Calculated properties

The (11-21) surface of SrCdSn (space group P-62m) (slab: large) was studied in RPBE, where its adsorption energy of H by RPBE equals -0.15 eV, its adsorption energy of CH3 by RPBE equals 0.74 eV and its adsorption energy of H less that of CH3 by RPBE equals -0.89 eV.
Within RPBE, a (0001)-oriented Ni2Rh2As5 surface (space group P-6m2) is found to have an adsorption energy of H by RPBE of -0.10 eV.
Within RPBE, the (100) surface of orthorhombic CuS (space group Cmcm) is found to have an adsorption energy of H by RPBE of 0.22 eV.
Within RPBE, the (001) surface of CaZr2ON2 (space group P4/nmm) (slab: large) is found to have an adsorption energy of H by RPBE of -0.29 eV.